Q: What does HSEsol give for KClF2 (space group R-3m) (remark: doubtful)?
A: The hole mass (harmonic mean over directions) is 3.525 m_e.

Q: What does r2SCAN give for CdGa4Sb4S (space group R3m)?
A: The hole mass (harmonic mean over directions) is 0.075 m_e.

Q: What does LDA give for BeCdSe2 (space group Pna21)?
A: The hole mass (harmonic mean over directions) is 0.388 m_e.

Q: What does r²SCAN+D3(BJ) give for NaBH3 (space group P-1)?
A: The hole mass (harmonic mean over directions) is 1.375 m_e.

Task: estimate the r2SCAN result for Al4Zr3O12 (space group R-3) (remark: doubtful).
Answer: hole mass (harmonic mean over directions) 1.425 m_e

Q: What does OFR2 give for Zn6Se5Te (space group P31m)?
A: The hole mass (harmonic mean over directions) is 0.287 m_e.

Q: What does optB88-vdW give for a sheet of RhTeCl (space group C2/m) (3 layers)?
A: The hole mass (harmonic mean over directions) is 2.998 m_e.

Q: What does PBEsol give for GaAlP2 (space group Cm)?
A: The hole mass (harmonic mean over directions) is 0.273 m_e.

Task: estimate the PBEsol result for CsNaZnS2 (space group C2/c).
Answer: hole mass (harmonic mean over directions) 0.783 m_e

Q: What does LDA give for Cu3AgSb4S8 (space group Pm)?
A: The hole mass (harmonic mean over directions) is 2.130 m_e.

Task: estimate the r²SCAN+D3(BJ) result for ordered InSe0.875S0.125 (space group R3m).
Answer: hole mass (harmonic mean over directions) 0.233 m_e and energy of mixing from InS and InSe in the R-3m structure 1.597 meV/atom

Task: estimate the LAK result for a sheet of NiO2 (space group R-3m) (4 layers).
Answer: hole mass (harmonic mean over directions) 3.374 m_e

Q: What does GFN1-xTB (tight binding) give for B4As3P (space group P-43m)?
A: The hole mass (harmonic mean over directions) is 0.207 m_e, the shear modulus (Hill average) is 129.8 GPa, the Young's modulus (Hill average) is 305.1 GPa, the highest zone-centre vibration of the computed cell is 721.9 cm⁻¹, the energy of mixing from BP and BAs in the F-43m structure is 9.453 meV/atom and the Poisson's ratio (Hill average) is 0.175.

Task: estimate the SCAN result for ordered Mg0.25Cd0.75Te (space group P-43m).
Answer: hole mass (harmonic mean over directions) 0.256 m_e

Task: estimate the r2SCAN result for a freestanding sheet of WMo2Se4Te2 (space group Cm) (2 layers thick) (remark: doubtful).
Answer: hole mass (harmonic mean over directions) 0.605 m_e

Q: What does r²SCAN+D3(BJ) give for ordered Hf0.6Zr0.4S0.8Se1.2 (space group Cm)?
A: The hole mass (harmonic mean over directions) is 0.680 m_e.